Relaxed structures from a DFT study of HCHO adsorbed on Ir(111) precovered with 3.1 acac per nm²

They can include metastable forms and reference structures, such as a clean host or a free molecule. Learned potentials proposed many of the starting structures, and made any amorphous part.

A slab (C26H37Ir150O11), relaxed in rev-vdW-DF2 with the first 100 atoms held:
224
Lattice="13.643 0 0 -6.8215 11.8152 0 0 0 30" pbc="T T F"
Ir 1.364 0.788 6
Ir 4.093 0.788 6
Ir 6.821 0.788 6
Ir 9.55 0.788 6
Ir 12.279 0.788 6
Ir 0 3.151 6
Ir 2.729 3.151 6
Ir 5.457 3.151 6
Ir 8.186 3.151 6
Ir 10.914 3.151 6
Ir -1.364 5.514 6
Ir 1.364 5.514 6
Ir 4.093 5.514 6
Ir 6.822 5.514 6
Ir 9.55 5.514 6
Ir -2.729 7.877 6
Ir 0 7.877 6
Ir 2.729 7.877 6
Ir 5.457 7.877 6
Ir 8.186 7.877 6
Ir -4.093 10.24 6
Ir -1.364 10.24 6
Ir 1.364 10.24 6
Ir 4.093 10.24 6
Ir 6.822 10.24 6
Ir 0 0 8.228
Ir 2.729 0 8.228
Ir 5.457 0 8.228
Ir 8.186 0 8.228
Ir 10.914 0 8.228
Ir -1.364 2.363 8.228
Ir 1.364 2.363 8.228
Ir 4.093 2.363 8.228
Ir 6.822 2.363 8.228
Ir 9.55 2.363 8.228
Ir -2.729 4.726 8.228
Ir 0 4.726 8.228
Ir 2.729 4.726 8.228
Ir 5.457 4.726 8.228
Ir 8.186 4.726 8.228
Ir -4.093 7.089 8.228
Ir -1.364 7.089 8.228
Ir 1.364 7.089 8.228
Ir 4.093 7.089 8.228
Ir 6.821 7.089 8.228
Ir -5.457 9.452 8.228
Ir -2.729 9.452 8.228
Ir 0 9.452 8.228
Ir 2.729 9.452 8.228
Ir 5.457 9.452 8.228
Ir 0 1.575 10.456
Ir 2.729 1.575 10.456
Ir 5.457 1.575 10.456
Ir 8.186 1.575 10.456
Ir 10.914 1.575 10.456
Ir -1.364 3.938 10.456
Ir 1.364 3.938 10.456
Ir 4.093 3.938 10.456
Ir 6.822 3.938 10.456
Ir 9.55 3.938 10.456
Ir -2.729 6.301 10.456
Ir 0 6.301 10.456
Ir 2.729 6.301 10.456
Ir 5.457 6.301 10.456
Ir 8.186 6.301 10.456
Ir -4.093 8.665 10.456
Ir -1.364 8.665 10.456
Ir 1.364 8.665 10.456
Ir 4.093 8.665 10.456
Ir 6.821 8.665 10.456
Ir -5.457 11.027 10.456
Ir -2.729 11.027 10.456
Ir 0 11.027 10.456
Ir 2.729 11.027 10.456
Ir 5.457 11.027 10.456
Ir 1.364 0.788 12.684
Ir 4.093 0.788 12.684
Ir 6.821 0.788 12.684
Ir 9.55 0.788 12.684
Ir 12.279 0.788 12.684
Ir 0 3.151 12.684
Ir 2.729 3.151 12.684
Ir 5.457 3.151 12.684
Ir 8.186 3.151 12.684
Ir 10.914 3.151 12.684
Ir -1.364 5.514 12.684
Ir 1.364 5.514 12.684
Ir 4.093 5.514 12.684
Ir 6.822 5.514 12.684
Ir 9.55 5.514 12.684
Ir -2.729 7.877 12.684
Ir 0 7.877 12.684
Ir 2.729 7.877 12.684
Ir 5.457 7.877 12.684
Ir 8.186 7.877 12.684
Ir -4.093 10.24 12.684
Ir -1.364 10.24 12.684
Ir 1.364 10.24 12.684
Ir 4.093 10.24 12.684
Ir 6.822 10.24 12.684
Ir 0.007 -0.001 14.926
Ir 8.206 0.006 14.913
Ir 10.927 0.001 14.892
Ir 1.365 2.349 14.916
Ir -1.364 2.362 14.937
Ir 4.088 2.362 14.869
Ir 6.819 2.374 14.901
Ir 9.55 2.36 14.942
Ir -0.009 4.732 14.895
Ir 2.751 4.731 14.916
Ir 5.447 4.716 14.935
Ir 8.183 4.719 14.909
Ir 10.914 4.721 14.942
Ir -4.082 7.086 14.924
Ir -1.362 7.094 14.934
Ir 1.369 7.095 14.931
Ir 4.086 7.101 14.913
Ir 6.816 7.091 14.86
Ir -0.001 9.433 14.905
Ir -5.455 9.464 14.901
Ir -2.74 9.454 14.902
Ir 2.738 9.462 14.943
Ir 5.45 9.46 14.925
Ir -4.089 11.804 14.912
Ir -1.375 11.806 14.865
Ir 5.443 1.533 17.013
Ir 1.359 3.946 17.021
Ir -0.014 11.052 17.02
Ir 0.018 1.603 17.105
Ir 8.152 1.589 17.118
Ir -1.381 3.924 17.121
Ir 4.085 3.939 17.141
Ir 9.543 3.933 17.114
Ir -2.756 6.305 17.117
Ir -0.018 6.285 17.147
Ir 2.71 6.282 17.098
Ir 5.487 6.319 17.065
Ir 8.145 6.327 17.059
Ir 6.806 8.632 17.054
Ir -4.146 8.657 17.13
Ir -1.342 8.697 17.066
Ir 1.36 8.672 17.11
Ir 5.495 11.026 17.148
Ir -5.438 11.053 17.091
Ir 2.712 11.055 17.092
Ir 10.898 1.53 17.191
Ir 2.771 1.612 17.151
Ir 6.807 3.955 17.155
Ir 4.109 8.658 17.183
Ir -2.691 11.016 17.204
O -1.462 9.144 19.029
C 10.781 0.573 19.142
C 3.192 2.237 19.129
O 3.792 3.5 19.109
C -2.553 10.012 19.128
O 2.931 11.452 19.065
O 0.112 1.493 19.195
O 7.654 1.559 19.229
O -1.013 3.958 19.244
O 9.421 4.164 19.204
O 2.902 6.3 19.226
O 1.472 8.941 19.214
C -3.803 9.136 19.198
O -5.447 10.863 19.239
C 5.294 11.576 19.189
C 7.017 3.9 19.276
C -0.206 6.228 19.27
O -2.605 6.431 19.251
C 3.846 8.513 19.313
H 3.875 1.486 19.559
C -5.057 9.699 19.6
H 2.226 2.247 19.664
C -0.147 4.787 19.652
C 3.806 7.07 19.663
H -3.609 8.188 19.708
C 13.175 0.563 19.808
C 7.02 2.492 19.778
H 6.192 4.432 19.765
C 8.324 4.442 19.754
C -1.515 6.664 19.825
H 0.614 6.775 19.752
H 4.689 8.969 19.846
C 2.558 9.075 19.825
H 5.108 10.691 19.813
H -1.434 11.521 20.17
C 10.567 1.512 20.319
H 9.577 1.965 20.258
H 11.319 2.314 20.331
H 1.867 4.488 20.277
C -2.343 10.923 20.323
H 7.843 7.858 20.401
H 5.754 6.837 20.513
H 6.672 9.219 20.467
H -3.203 11.586 20.482
C 7.727 8.936 20.57
C 0.848 4.36 20.688
C 4.717 6.542 20.733
H 4.626 5.449 20.788
H 5.252 2.446 20.959
H 0.688 3.312 20.962
H 9.177 5.958 20.991
C 6.324 2.218 21.078
C 8.417 5.169 21.068
C -1.533 7.166 21.241
C 2.478 9.581 21.239
H -2.204 10.301 21.23
C -0.147 0.452 21.276
H 10.622 0.935 21.264
H 1.636 10.278 21.33
H 0.932 0.591 21.43
H 6.461 1.175 21.387
H 7.452 5.582 21.387
H -0.783 7.962 21.352
H -2.523 7.55 21.516
H 3.41 10.078 21.539
H 0.78 5.01 21.576
H 8.057 9.161 21.601
H 4.449 6.988 21.709
H 6.358 11.303 21.692
H -0.68 1.25 21.819
H 8.761 4.457 21.84
H 6.709 2.892 21.861
H -1.266 6.343 21.927
H 2.309 8.724 21.918

A slab (C26H37Ir150O11), relaxed in rev-vdW-DF2 with the first 100 atoms held:
224
Lattice="13.643 0 0 -6.8215 11.8152 0 0 0 30" pbc="T T F"
Ir 1.364 0.788 6
Ir 4.093 0.788 6
Ir 6.821 0.788 6
Ir 9.55 0.788 6
Ir 12.279 0.788 6
Ir 0 3.151 6
Ir 2.729 3.151 6
Ir 5.457 3.151 6
Ir 8.186 3.151 6
Ir 10.914 3.151 6
Ir -1.364 5.514 6
Ir 1.364 5.514 6
Ir 4.093 5.514 6
Ir 6.822 5.514 6
Ir 9.55 5.514 6
Ir -2.729 7.877 6
Ir 0 7.877 6
Ir 2.729 7.877 6
Ir 5.457 7.877 6
Ir 8.186 7.877 6
Ir -4.093 10.24 6
Ir -1.364 10.24 6
Ir 1.364 10.24 6
Ir 4.093 10.24 6
Ir 6.822 10.24 6
Ir 0 0 8.228
Ir 2.729 0 8.228
Ir 5.457 0 8.228
Ir 8.186 0 8.228
Ir 10.914 0 8.228
Ir -1.364 2.363 8.228
Ir 1.364 2.363 8.228
Ir 4.093 2.363 8.228
Ir 6.822 2.363 8.228
Ir 9.55 2.363 8.228
Ir -2.729 4.726 8.228
Ir 0 4.726 8.228
Ir 2.729 4.726 8.228
Ir 5.457 4.726 8.228
Ir 8.186 4.726 8.228
Ir -4.093 7.089 8.228
Ir -1.364 7.089 8.228
Ir 1.364 7.089 8.228
Ir 4.093 7.089 8.228
Ir 6.821 7.089 8.228
Ir -5.457 9.452 8.228
Ir -2.729 9.452 8.228
Ir 0 9.452 8.228
Ir 2.729 9.452 8.228
Ir 5.457 9.452 8.228
Ir 0 1.575 10.456
Ir 2.729 1.575 10.456
Ir 5.457 1.575 10.456
Ir 8.186 1.575 10.456
Ir 10.914 1.575 10.456
Ir -1.364 3.938 10.456
Ir 1.364 3.938 10.456
Ir 4.093 3.938 10.456
Ir 6.822 3.938 10.456
Ir 9.55 3.938 10.456
Ir -2.729 6.301 10.456
Ir 0 6.301 10.456
Ir 2.729 6.301 10.456
Ir 5.457 6.301 10.456
Ir 8.186 6.301 10.456
Ir -4.093 8.665 10.456
Ir -1.364 8.665 10.456
Ir 1.364 8.665 10.456
Ir 4.093 8.665 10.456
Ir 6.821 8.665 10.456
Ir -5.457 11.027 10.456
Ir -2.729 11.027 10.456
Ir 0 11.027 10.456
Ir 2.729 11.027 10.456
Ir 5.457 11.027 10.456
Ir 1.364 0.788 12.684
Ir 4.093 0.788 12.684
Ir 6.821 0.788 12.684
Ir 9.55 0.788 12.684
Ir 12.279 0.788 12.684
Ir 0 3.151 12.684
Ir 2.729 3.151 12.684
Ir 5.457 3.151 12.684
Ir 8.186 3.151 12.684
Ir 10.914 3.151 12.684
Ir -1.364 5.514 12.684
Ir 1.364 5.514 12.684
Ir 4.093 5.514 12.684
Ir 6.822 5.514 12.684
Ir 9.55 5.514 12.684
Ir -2.729 7.877 12.684
Ir 0 7.877 12.684
Ir 2.729 7.877 12.684
Ir 5.457 7.877 12.684
Ir 8.186 7.877 12.684
Ir -4.093 10.24 12.684
Ir -1.364 10.24 12.684
Ir 1.364 10.24 12.684
Ir 4.093 10.24 12.684
Ir 6.822 10.24 12.684
Ir 0.001 0 14.926
Ir 8.203 0.009 14.914
Ir 10.924 0.003 14.891
Ir -1.365 2.364 14.94
Ir 1.359 2.351 14.917
Ir 4.086 2.359 14.867
Ir 6.818 2.372 14.902
Ir 9.55 2.362 14.943
Ir -2.723 4.722 14.944
Ir 2.734 4.741 14.883
Ir 5.444 4.713 14.938
Ir 8.183 4.717 14.913
Ir -4.082 7.086 14.925
Ir -1.36 7.091 14.934
Ir 1.365 7.098 14.933
Ir 4.086 7.104 14.911
Ir 6.816 7.089 14.857
Ir -2.739 9.449 14.9
Ir -0.002 9.435 14.905
Ir -5.459 9.459 14.9
Ir 2.735 9.464 14.941
Ir 5.446 9.46 14.924
Ir -4.095 11.789 14.892
Ir -1.374 11.807 14.865
Ir 0.017 4.715 14.951
Ir 5.438 1.551 17.022
Ir -0.016 11.058 17.02
Ir 0.003 1.596 17.105
Ir 2.77 1.554 17.092
Ir 8.15 1.594 17.121
Ir -1.376 3.926 17.128
Ir 1.42 3.946 17.095
Ir 9.545 3.933 17.118
Ir 4.095 3.969 17.099
Ir -2.756 6.311 17.118
Ir 2.714 6.311 17.087
Ir 5.486 6.314 17.062
Ir 8.146 6.33 17.06
Ir 6.801 8.629 17.053
Ir -4.15 8.659 17.138
Ir -1.341 8.7 17.071
Ir 1.355 8.677 17.11
Ir -5.444 11.05 17.082
Ir 5.489 11.024 17.146
Ir 2.707 11.058 17.088
Ir 10.894 1.53 17.191
Ir 6.801 3.957 17.17
Ir -0.022 6.293 17.156
Ir 4.109 8.662 17.187
Ir -2.696 11.022 17.179
O 2.898 3.643 18.857
O -1.45 9.201 19.03
C 10.767 0.57 19.141
C 2.934 2.24 19.051
C -2.549 10.06 19.11
O 2.914 11.453 19.063
O 0.067 1.496 19.194
O 7.665 1.561 19.23
O -1.042 3.953 19.243
O 9.435 4.171 19.206
O 2.896 6.313 19.236
O 1.458 8.947 19.214
C -3.785 9.174 19.202
O -5.436 10.893 19.236
C 5.276 11.564 19.188
C 7.03 3.901 19.295
C -0.215 6.219 19.282
O -2.608 6.461 19.256
C 3.832 8.529 19.319
H 3.897 1.954 19.502
C -5.054 9.716 19.575
H 2.075 1.911 19.654
C -0.221 4.788 19.712
C 3.794 7.088 19.67
H -3.584 8.227 19.709
C 13.152 0.551 19.806
C 7.044 2.494 19.794
H 6.218 4.439 19.802
C 8.34 4.447 19.763
C -1.517 6.693 19.828
H 0.614 6.746 19.771
C 2.542 9.09 19.826
H 5.086 10.682 19.813
H 4.672 8.986 19.855
H -1.426 11.606 20.079
C 10.558 1.505 20.322
H 9.573 1.968 20.261
H 11.316 2.3 20.34
H 7.862 7.85 20.34
H 6.65 9.175 20.337
C -2.349 11.037 20.254
H -3.198 11.728 20.342
H 5.764 6.806 20.445
H 1.717 4.441 20.459
C 7.705 8.924 20.499
C 4.727 6.569 20.727
C 0.678 4.376 20.833
H 4.599 5.484 20.838
H 5.297 2.414 21.032
H 9.199 5.968 20.992
C 6.378 2.209 21.111
H 0.466 3.347 21.143
C 8.441 5.177 21.076
C -1.528 7.244 21.227
C 2.457 9.598 21.239
H -2.242 10.476 21.204
C -0.165 0.433 21.272
H 10.605 0.924 21.265
H -0.768 8.034 21.308
H 1.616 10.298 21.324
H 0.911 0.59 21.428
H 6.533 1.165 21.41
H 7.479 5.591 21.401
H -2.513 7.653 21.486
H 7.972 9.167 21.544
H 3.388 10.093 21.544
H 0.591 5.069 21.685
H 4.525 7.068 21.693
H 6.36 11.272 21.675
H 12.929 1.212 21.825
H 8.792 4.468 21.848
H 6.774 2.882 21.889
H -1.274 6.444 21.944
H 2.28 8.743 21.919

A slab (C26H37Ir150O11), relaxed in rev-vdW-DF2 with the first 100 atoms held:
224
Lattice="13.643 0 0 -6.8215 11.8152 0 0 0 30" pbc="T T F"
Ir 1.364 0.788 6
Ir 4.093 0.788 6
Ir 6.821 0.788 6
Ir 9.55 0.788 6
Ir 12.279 0.788 6
Ir 0 3.151 6
Ir 2.729 3.151 6
Ir 5.457 3.151 6
Ir 8.186 3.151 6
Ir 10.914 3.151 6
Ir -1.364 5.514 6
Ir 1.364 5.514 6
Ir 4.093 5.514 6
Ir 6.822 5.514 6
Ir 9.55 5.514 6
Ir -2.729 7.877 6
Ir 0 7.877 6
Ir 2.729 7.877 6
Ir 5.457 7.877 6
Ir 8.186 7.877 6
Ir -4.093 10.24 6
Ir -1.364 10.24 6
Ir 1.364 10.24 6
Ir 4.093 10.24 6
Ir 6.822 10.24 6
Ir 0 0 8.228
Ir 2.729 0 8.228
Ir 5.457 0 8.228
Ir 8.186 0 8.228
Ir 10.914 0 8.228
Ir -1.364 2.363 8.228
Ir 1.364 2.363 8.228
Ir 4.093 2.363 8.228
Ir 6.822 2.363 8.228
Ir 9.55 2.363 8.228
Ir -2.729 4.726 8.228
Ir 0 4.726 8.228
Ir 2.729 4.726 8.228
Ir 5.457 4.726 8.228
Ir 8.186 4.726 8.228
Ir -4.093 7.089 8.228
Ir -1.364 7.089 8.228
Ir 1.364 7.089 8.228
Ir 4.093 7.089 8.228
Ir 6.821 7.089 8.228
Ir -5.457 9.452 8.228
Ir -2.729 9.452 8.228
Ir 0 9.452 8.228
Ir 2.729 9.452 8.228
Ir 5.457 9.452 8.228
Ir 0 1.575 10.456
Ir 2.729 1.575 10.456
Ir 5.457 1.575 10.456
Ir 8.186 1.575 10.456
Ir 10.914 1.575 10.456
Ir -1.364 3.938 10.456
Ir 1.364 3.938 10.456
Ir 4.093 3.938 10.456
Ir 6.822 3.938 10.456
Ir 9.55 3.938 10.456
Ir -2.729 6.301 10.456
Ir 0 6.301 10.456
Ir 2.729 6.301 10.456
Ir 5.457 6.301 10.456
Ir 8.186 6.301 10.456
Ir -4.093 8.665 10.456
Ir -1.364 8.665 10.456
Ir 1.364 8.665 10.456
Ir 4.093 8.665 10.456
Ir 6.821 8.665 10.456
Ir -5.457 11.027 10.456
Ir -2.729 11.027 10.456
Ir 0 11.027 10.456
Ir 2.729 11.027 10.456
Ir 5.457 11.027 10.456
Ir 1.364 0.788 12.684
Ir 4.093 0.788 12.684
Ir 6.821 0.788 12.684
Ir 9.55 0.788 12.684
Ir 12.279 0.788 12.684
Ir 0 3.151 12.684
Ir 2.729 3.151 12.684
Ir 5.457 3.151 12.684
Ir 8.186 3.151 12.684
Ir 10.914 3.151 12.684
Ir -1.364 5.514 12.684
Ir 1.364 5.514 12.684
Ir 4.093 5.514 12.684
Ir 6.822 5.514 12.684
Ir 9.55 5.514 12.684
Ir -2.729 7.877 12.684
Ir 0 7.877 12.684
Ir 2.729 7.877 12.684
Ir 5.457 7.877 12.684
Ir 8.186 7.877 12.684
Ir -4.093 10.24 12.684
Ir -1.364 10.24 12.684
Ir 1.364 10.24 12.684
Ir 4.093 10.24 12.684
Ir 6.822 10.24 12.684
Ir 8.195 0.014 14.9
Ir 10.926 0.01 14.893
Ir 1.358 2.353 14.922
Ir 4.085 2.363 14.876
Ir 6.821 2.368 14.893
Ir 9.544 2.372 14.931
Ir 12.275 2.367 14.941
Ir -2.733 4.733 14.941
Ir 2.734 4.732 14.877
Ir 5.439 4.718 14.945
Ir 8.172 4.724 14.905
Ir -1.356 7.094 14.942
Ir 1.358 7.082 14.925
Ir 4.097 7.085 14.895
Ir 6.821 7.064 14.934
Ir -2.727 9.444 14.901
Ir 0.021 9.426 14.914
Ir 2.749 9.439 14.918
Ir -5.451 9.453 14.899
Ir 5.459 9.451 14.897
Ir -6.814 11.811 14.927
Ir -4.093 11.788 14.891
Ir -1.369 11.804 14.87
Ir 0.018 4.715 14.954
Ir 9.541 7.076 14.955
Ir 5.453 1.546 17.026
Ir 6.828 8.677 17.036
Ir 0.021 11.049 17.03
Ir 0.005 1.587 17.113
Ir 2.773 1.553 17.102
Ir 8.176 1.564 17.116
Ir 10.884 1.613 17.104
Ir -1.384 3.93 17.11
Ir 1.414 3.949 17.109
Ir 6.779 3.907 17.118
Ir 4.079 3.962 17.096
Ir -2.721 6.314 17.117
Ir 2.731 6.325 17.093
Ir 8.171 6.324 17.149
Ir -4.114 8.683 17.134
Ir -1.309 8.706 17.077
Ir 1.393 8.683 17.125
Ir 4.154 8.73 17.089
Ir 2.722 11.035 17.053
Ir -5.429 11.051 17.092
Ir 5.461 11.054 17.134
Ir 9.489 3.972 17.198
Ir 0.001 6.281 17.171
Ir 5.411 6.331 17.211
Ir -2.683 11.033 17.162
O 2.825 3.652 18.87
O -1.381 9.291 19.023
C 2.897 2.245 19.062
O 8.455 5.88 19.107
C 3.111 6.585 19.129
C 4.607 6.99 19.145
O 4.65 8.384 19.059
C -2.506 10.113 19.103
O 10.665 1.325 19.198
O 0.01 1.386 19.219
O 7.851 1.511 19.212
O -1.136 3.826 19.213
C 7.277 3.832 19.17
C 8.684 4.517 19.158
O -2.524 6.523 19.221
O 1.662 8.548 19.236
C -3.717 9.193 19.194
O -5.438 10.841 19.238
C 5.358 11.287 19.24
C -0.178 6.036 19.289
C 10.85 0.092 19.498
H 3.862 1.993 19.531
C -4.994 9.689 19.601
H 2.041 1.89 19.656
H 6.603 4.478 19.739
C -0.31 4.616 19.735
H 2.978 5.628 19.658
H -3.484 8.245 19.686
H 5.403 10.3 19.715
C 13.173 0.408 19.831
C 7.295 2.503 19.758
H 0.663 6.461 19.843
C -1.432 6.64 19.82
C 2.337 7.662 19.814
H 6.477 6.497 20.14
H -1.449 11.717 20.072
C -2.341 11.1 20.246
H 2.044 11.532 20.249
H 10.51 4.643 20.317
C 5.396 6.473 20.332
H -3.223 11.748 20.34
H 9.717 3.058 20.39
C 9.542 4.142 20.356
H 6.767 8.979 20.393
H 3.202 10.157 20.401
H 8.138 7.826 20.519
C 3.082 11.243 20.453
H 1.517 4.051 20.631
H 5.092 5.44 20.558
C 7.845 8.883 20.576
C 0.459 4.16 20.935
H 5.596 2.483 21.046
C 6.68 2.289 21.111
H -0.762 8.148 21.15
H 5.189 7.092 21.226
C -1.418 7.264 21.183
H -2.206 10.543 21.194
C 13.413 0.351 21.315
H 0.086 3.191 21.284
H 9.021 4.465 21.279
C 2.393 7.745 21.319
H 6.844 1.264 21.465
H -2.427 7.573 21.481
H 3.345 11.575 21.478
H 0.77 0.735 21.559
H 3.37 8.163 21.611
H 8.068 9.249 21.596
H 0.423 4.903 21.746
H 1.602 8.402 21.702
H 6.472 11.148 21.702
H 12.662 0.994 21.808
H 7.092 3.013 21.832
H 2.323 6.745 21.772
H -1.013 6.562 21.93

A slab (C25H35Ir150O10), relaxed in rev-vdW-DF2 with the first 100 atoms held:
220
Lattice="13.643 0 0 -6.8215 11.8152 0 0 0 30" pbc="T T F"
Ir 1.364 0.788 6
Ir 4.093 0.788 6
Ir 6.821 0.788 6
Ir 9.55 0.788 6
Ir 12.279 0.788 6
Ir 0 3.151 6
Ir 2.729 3.151 6
Ir 5.457 3.151 6
Ir 8.186 3.151 6
Ir 10.914 3.151 6
Ir -1.364 5.514 6
Ir 1.364 5.514 6
Ir 4.093 5.514 6
Ir 6.822 5.514 6
Ir 9.55 5.514 6
Ir -2.729 7.877 6
Ir 0 7.877 6
Ir 2.729 7.877 6
Ir 5.457 7.877 6
Ir 8.186 7.877 6
Ir -4.093 10.24 6
Ir -1.364 10.24 6
Ir 1.364 10.24 6
Ir 4.093 10.24 6
Ir 6.822 10.24 6
Ir 0 0 8.228
Ir 2.729 0 8.228
Ir 5.457 0 8.228
Ir 8.186 0 8.228
Ir 10.914 0 8.228
Ir -1.364 2.363 8.228
Ir 1.364 2.363 8.228
Ir 4.093 2.363 8.228
Ir 6.822 2.363 8.228
Ir 9.55 2.363 8.228
Ir -2.729 4.726 8.228
Ir 0 4.726 8.228
Ir 2.729 4.726 8.228
Ir 5.457 4.726 8.228
Ir 8.186 4.726 8.228
Ir -4.093 7.089 8.228
Ir -1.364 7.089 8.228
Ir 1.364 7.089 8.228
Ir 4.093 7.089 8.228
Ir 6.821 7.089 8.228
Ir -5.457 9.452 8.228
Ir -2.729 9.452 8.228
Ir 0 9.452 8.228
Ir 2.729 9.452 8.228
Ir 5.457 9.452 8.228
Ir 0 1.575 10.456
Ir 2.729 1.575 10.456
Ir 5.457 1.575 10.456
Ir 8.186 1.575 10.456
Ir 10.914 1.575 10.456
Ir -1.364 3.938 10.456
Ir 1.364 3.938 10.456
Ir 4.093 3.938 10.456
Ir 6.822 3.938 10.456
Ir 9.55 3.938 10.456
Ir -2.729 6.301 10.456
Ir 0 6.301 10.456
Ir 2.729 6.301 10.456
Ir 5.457 6.301 10.456
Ir 8.186 6.301 10.456
Ir -4.093 8.665 10.456
Ir -1.364 8.665 10.456
Ir 1.364 8.665 10.456
Ir 4.093 8.665 10.456
Ir 6.821 8.665 10.456
Ir -5.457 11.027 10.456
Ir -2.729 11.027 10.456
Ir 0 11.027 10.456
Ir 2.729 11.027 10.456
Ir 5.457 11.027 10.456
Ir 1.364 0.788 12.684
Ir 4.093 0.788 12.684
Ir 6.821 0.788 12.684
Ir 9.55 0.788 12.684
Ir 12.279 0.788 12.684
Ir 0 3.151 12.684
Ir 2.729 3.151 12.684
Ir 5.457 3.151 12.684
Ir 8.186 3.151 12.684
Ir 10.914 3.151 12.684
Ir -1.364 5.514 12.684
Ir 1.364 5.514 12.684
Ir 4.093 5.514 12.684
Ir 6.822 5.514 12.684
Ir 9.55 5.514 12.684
Ir -2.729 7.877 12.684
Ir 0 7.877 12.684
Ir 2.729 7.877 12.684
Ir 5.457 7.877 12.684
Ir 8.186 7.877 12.684
Ir -4.093 10.24 12.684
Ir -1.364 10.24 12.684
Ir 1.364 10.24 12.684
Ir 4.093 10.24 12.684
Ir 6.822 10.24 12.684
Ir 8.204 0.008 14.919
Ir 10.925 0 14.894
Ir 1.349 2.357 14.906
Ir 4.09 2.364 14.859
Ir 6.822 2.372 14.904
Ir 9.549 2.36 14.945
Ir 12.276 2.361 14.934
Ir -2.725 4.721 14.945
Ir -0.006 4.731 14.909
Ir 2.73 4.747 14.893
Ir 5.466 4.729 14.901
Ir 8.188 4.718 14.914
Ir -4.077 7.083 14.929
Ir -1.357 7.096 14.944
Ir 1.373 7.097 14.935
Ir 4.089 7.103 14.911
Ir 6.822 7.093 14.858
Ir 0 9.435 14.912
Ir -5.456 9.458 14.899
Ir -2.738 9.452 14.902
Ir 2.738 9.463 14.946
Ir 5.449 9.46 14.927
Ir -4.096 11.8 14.901
Ir -1.37 11.809 14.872
Ir 6.822 11.809 14.924
Ir 5.405 1.565 17.04
Ir -0.012 11.058 17.025
Ir 0.026 1.601 17.101
Ir 2.763 1.591 17.057
Ir 8.145 1.589 17.124
Ir -1.378 3.915 17.115
Ir 1.412 3.922 17.063
Ir 4.093 3.92 17.055
Ir 9.545 3.933 17.116
Ir -2.745 6.305 17.127
Ir -0.003 6.279 17.146
Ir 2.728 6.263 17.108
Ir 5.485 6.298 17.056
Ir 8.147 6.327 17.063
Ir 6.808 8.626 17.053
Ir -4.141 8.657 17.137
Ir -1.34 8.702 17.081
Ir 1.363 8.667 17.114
Ir -5.436 11.047 17.09
Ir 5.495 11.025 17.148
Ir 2.709 11.055 17.096
Ir 10.897 1.527 17.19
Ir 6.793 3.959 17.171
Ir 4.11 8.653 17.182
Ir -2.703 11.028 17.182
O -1.456 9.22 19.038
C 10.78 0.574 19.145
C -2.563 10.065 19.107
O 2.932 11.45 19.069
O 0.143 1.478 19.183
O -1.036 3.937 19.221
O 9.442 4.153 19.205
O 1.473 8.921 19.217
C -3.792 9.156 19.199
O -5.481 10.834 19.229
C 5.297 11.585 19.187
O 7.634 1.579 19.251
C 7.033 3.928 19.292
C -0.162 6.176 19.273
O 3.015 6.265 19.258
O -2.558 6.428 19.266
C 3.855 8.528 19.312
C -0.083 4.715 19.56
C -5.044 9.703 19.629
C 3.864 7.095 19.694
H -3.559 8.223 19.722
C 13.182 0.57 19.804
C 6.975 2.515 19.767
C 8.354 4.433 19.769
H 6.234 4.49 19.79
C -1.458 6.623 19.833
H 0.672 6.702 19.753
H 4.687 9.017 19.833
C 2.557 9.067 19.828
H 5.118 10.7 19.815
H -1.427 11.579 20.091
C -2.383 11.062 20.238
C 10.565 1.51 20.323
H 9.565 1.943 20.272
H 11.303 2.324 20.327
H -3.197 11.801 20.255
H 1.116 3.14 20.382
H 1.881 4.775 20.435
H 5.845 6.85 20.433
C 0.945 4.211 20.533
H 7.938 7.886 20.545
H 6.73 9.219 20.587
H 5.08 2.295 20.7
C 7.795 8.968 20.665
C 4.816 6.64 20.764
C 6.145 2.23 20.986
H 4.693 5.566 20.951
C 8.463 5.126 21.1
H 9.274 5.865 21.059
C -1.446 7.163 21.234
C 2.47 9.573 21.242
H -2.353 10.526 21.209
C -0.149 0.476 21.276
H 10.639 0.934 21.268
H -0.773 8.034 21.265
H 1.629 10.272 21.327
H 0.938 0.529 21.424
H 6.35 1.227 21.377
H 7.519 5.596 21.404
H 3.401 10.069 21.547
H 0.551 4.368 21.558
H -2.451 7.465 21.556
H 4.648 7.204 21.698
H 8.154 9.25 21.672
H 6.279 11.369 21.721
H -0.608 1.335 21.791
H 6.323 2.988 21.764
H 8.734 4.375 21.865
H -1.05 6.401 21.927
H 2.293 8.717 21.921
